Computed values

When CaNiGe3 in Cmmm is calculated with DFT-r2SCAN, the colour CIELAB (L*) is 73, the colour CIELAB (a*) is 0.00, the colour CIELAB (b*) is -2 and the colour CIELAB (C*) is 2.

When SrSb in P-62m is calculated with r2SCAN+rVV10, the colour CIELAB (L*) is 70, the colour CIELAB (a*) is 0.00, the colour CIELAB (b*) is -2 and the colour CIELAB (C*) is 2.